{"compound": "reaction MoH2(EtCp)2* → MoH2(cyclo[C(CHCH3)CHCHCHCH])(EtCp)* + H* on Mo(110) precovered with 1.7 (EtCp) per nm²", "system": "1.75 nm² surface supercell", "method": "harmonic transition-state theory on r2SCAN+rVV10//rev-vdW-DF2", "remark": "the same calculation in rev-vdW-DF2 missed its lab check on clean surfaces' barriers; an adsorbate's ring lies on the surface, and has nearly left its metal; may be too fast, as any rise to the separated fragments isn't counted", "log10 of the forward rate constant in s⁻¹ (200 °C)": 6.1, "log10 of the forward rate constant in s⁻¹ (300 °C)": 7.3, "log10 of the forward rate constant in s⁻¹ (400 °C)": 8.1}
{"compound": "reaction CH3CH2I* → CH2CH2I* + H* on Ru(0001) precovered with 1.3 DMBD per nm²", "system": "1.59 nm² cell, dmbd: 2,3-dimethylbutadiene", "method": "harmonic transition-state theory on rev-vdW-DF2", "remark": "this method missed its lab check on clean surfaces' barriers; may be too fast, as any rise to the separated fragments isn't counted; a reactant or product has no intact minimum; further bonds break past the saddle", "log10 of the forward rate constant in s⁻¹ (200 °C)": 12.3, "log10 of the forward rate constant in s⁻¹ (300 °C)": 12.4, "log10 of the forward rate constant in s⁻¹ (400 °C)": 12.5}